{"formula": "a free-standing (011) film of 6 cation layers cut from polar orthorhombic (Pca21) HfO2", "case": "polar axis c, bare", "xc": "LDA on r2SCAN+rVV10 geometries", "remark": "not checked against measurements", "energy of the parent bulk crystal relative to the bulk monoclinic (P21/c) phase [meV per cation]": 48.6}
{"formula": "T-phase (P42/nmc) Hf0.5Zr0.5O2 (100) film with 8 layers of metal ions and vacuum on both sides", "case": "indexed on a 3.6 × 3.6 × 5.2 Å cell, Hf and Zr in alternate planes, 1×2 cell, bare", "xc": "r2SCAN on r2SCAN+rVV10 geometries", "remark": "not checked against measurements", "energy of the parent bulk crystal relative to the bulk monoclinic (P21/c) phase [meV per cation]": 113.7}